DFT results

## trigonal Hf2 N6 Nb1 Zr3 (P3m1)
r2SCAN+SOC results
remark: doubtful: it includes the strain energy of another functional's geometry
E$_f$: -1.79 eV atom⁻¹

## rhombohedral Bi1 Cs1 F6 Rb2 (R3)
r2SCAN meta-GGA results
E$_f$: -2.83 eV atom⁻¹

## hexagonal O2 Sn1 (P6$_3$22)
r2SCAN+D3(BJ) results
E$_f$: -1.38 eV atom⁻¹
expt.: O2 Sn1 (tetragonal, P42/mnm): formation enthalpy = -1.995 eV/atom (298.15 K)

## orthorhombic Au2 Se3 Si1 (Cmc2$_1$)
LAK results
remark: doubtful: it includes the strain energy of another functional's geometry
E$_f$: -0.29 eV atom⁻¹

## tetragonal Pd1 Ti1 (P4/mmm)
HSE06 hybrid DFT results
E$_f$: -0.55 eV atom⁻¹

## FeB-type HfSi (Pnma)
DFT-LDA results
E$_f$: -0.90 eV atom⁻¹
expt.: formation enthalpy = -142 kJ/mol (298 K)

## tetragonal Mg1 N4 Y2 Zr1 (I$\bar{4}$2m)
r2SCAN meta-GGA results
E$_f$: -1.53 eV atom⁻¹

## GaAl3As2BiSb (Cm)
vdW-DF2 results
E$_f$: -0.34 eV atom⁻¹